DFT results

DFT (r2SCAN) gives Pb$_{2}$SnTiO$_{6}$ (space group P4mm, no. 99) (remark: doubtful: it includes the strain energy of another functional's geometry) a ΔE (vs. P4/mmm phase) of -31.14 meV/atom.